[DFT-r2SCAN] Sc2Mg2Rh in I4/mmm, (001) face: surface formation energy = 0.80 J/m²